## GaAl2As3 (space group I-4m2)
PBE results
mean electron mass: 0.10 m_e

## CdMnTe₂ (space group #8), (001)-plane biaxial strain: -1.5%
PBEsol results
mean electron mass: 1.16 m_e